First-principles data

ScZrPdCu (F-43m) was studied in r2SCAN, where its reflectance at 450 nm equals 31 %, its reflectance at 550 nm equals 40 %, its reflectance at 633 nm equals 53 % and its reflectance at 650 nm equals 56 %. Within r2SCAN, Ta5Nb6Au (Immm) is found to have a reflectance at 450 nm of 52 %, a reflectance at 550 nm of 60 %, a reflectance at 633 nm of 64 % and a reflectance at 650 nm of 64 %. Within r2SCAN, WAlSi (I4mm) is found to have a reflectance at 450 nm of 37 %, a reflectance at 550 nm of 33 %, a reflectance at 633 nm of 38 % and a reflectance at 650 nm of 40 %. LiY$_2$Ti$_2$O$_5$S$_2$ (Immm) was studied in r2SCAN, where its reflectance at 450 nm equals 19 %, its reflectance at 550 nm equals 16 %, its reflectance at 633 nm equals 13 % and its reflectance at 650 nm equals 13 %. eta-Cu$_2$In was studied in r2SCAN, where its reflectance at 450 nm equals 70 %, its reflectance at 550 nm equals 71 %, its reflectance at 633 nm equals 65 % and its reflectance at 650 nm equals 64 %. Cu$_4$GaGe (Cmcm) was studied in r2SCAN, where its reflectance at 450 nm equals 61 %, its reflectance at 550 nm equals 74 %, its reflectance at 633 nm equals 74 % and its reflectance at 650 nm equals 75 %. YTe$_5$ (Cmcm) was studied in r2SCAN+rVV10, where its reflectance at 450 nm equals 36 %, its reflectance at 550 nm equals 49 %, its reflectance at 633 nm equals 52 % and its reflectance at 650 nm equals 52 %. MgNiRh2C (P4/mmm) was studied in r2SCAN, where its reflectance at 450 nm equals 51 %, its reflectance at 550 nm equals 60 %, its reflectance at 633 nm equals 63 % and its reflectance at 650 nm equals 63 %. Within r2SCAN, BaPd$_5$Ge$_3$ (Cmcm) is found to have a reflectance at 450 nm of 50 %, a reflectance at 550 nm of 55 %, a reflectance at 633 nm of 56 % and a reflectance at 650 nm of 56 %. Fe$_5$Si$_3$ (Im$\bar{3}$m) was studied in r2SCAN, where its reflectance at 450 nm equals 54 %, its reflectance at 550 nm equals 55 %, its reflectance at 633 nm equals 59 % and its reflectance at 650 nm equals 58 %. Within r2SCAN+rVV10, Y3SbAs2 (Immm) is found to have a reflectance at 450 nm of 37 %, a reflectance at 550 nm of 37 %, a reflectance at 633 nm of 37 % and a reflectance at 650 nm of 37 %. Cu$_2$Al (P$\bar{3}$m1) was studied in r2SCAN, where its reflectance at 450 nm equals 55 %, its reflectance at 550 nm equals 50 %, its reflectance at 633 nm equals 39 % and its reflectance at 650 nm equals 43 %.